Simulation summary

gaseous SbCl2(OiPr), name: dichloro(isopropoxo)antimony / PBE0-D3(BJ)//ωB97X-D3(BJ) (remark: not checked against measurements) / vertical IP: 10.06 eV / adiabatic electron affinity (AEA): 1.49 eV / anion vertical electron detachment energy (VEDE): 3.25 eV
gaseous As(NH2)(NHtBu)2, name: aminobis(tert-butylamino)arsine / B2GP-PLYP-D3(BJ)//ωB97X-D3(BJ) (remark: not checked against measurements) / vertical IP: 7.61 eV / adiabatic IP: 7.24 eV
gaseous Co(CO)(NO)(PMe3), name: carbonyl(nitrosyl)(trimethylphosphine)cobalt / PBE0-D3(BJ)//ωB97X-D3(BJ) (remark: not checked against measurements) / vertical IP: 6.77 eV / adiabatic IP: 6.43 eV / EA_vert: 0.43 eV / adiabatic electron affinity (AEA): 0.83 eV / anion vertical electron detachment energy (VEDE): 1.15 eV
gaseous SiMe3(OtBu), name: (tert-butoxy)trimethylsilane / CCSD(T)//ωB97X-D3(BJ) (remark: not checked against measurements) / vertical IP: 9.68 eV / adiabatic IP: 9.09 eV
gaseous TeCl(NHtBu), name: (tert-butylamido)chlorotellurium / B2GP-PLYP-D3(BJ)//ωB97X-D3(BJ) (remark: not checked against measurements) / vertical IP: 8.14 eV / EA_vert: 0.07 eV / adiabatic electron affinity (AEA): 1.47 eV / anion vertical electron detachment energy (VEDE): 2.88 eV
gaseous ZrCl4(OH2), name: aquatetrachlorozirconium / CCSD(T)//ωB97X-D3(BJ) (remark: not checked against measurements) / vertical IP: 11.32 eV / adiabatic IP: 10.26 eV / EA_vert: 0.82 eV / adiabatic electron affinity (AEA): 1.40 eV / anion vertical electron detachment energy (VEDE): 2.00 eV
gaseous Ni(CO)2(CNMe), name: dicarbonyl(methyl isocyanide)nickel / CCSD(T)//ωB97X-D3(BJ) (remark: not checked against measurements; a large triples correction) / vertical IP: 7.72 eV / adiabatic IP: 7.15 eV
gaseous BBr3(NHMe2), name: tribromo(dimethylamine)boron / ωB97M-V//ωB97X-D3(BJ) (remark: not checked against measurements) / vertical IP: 9.42 eV / adiabatic IP: 8.94 eV / adiabatic EA with the anion optimized to a complex of weakly interacting fragments: 0.38 eV / vertical detachment energy (VDE) of the anion as a loosely bound fragment complex: 2.97 eV